Simulation summary

[WC] LiAuH2 (R-3m) (remark: doubtful: the gap is so narrow that the bands may be crossed or inverted): computed minimum vertical band gap = 0.306 eV
[r2SCAN+D3(BJ)] AlPS2Se2 (C2): computed minimum vertical band gap = 2.108 eV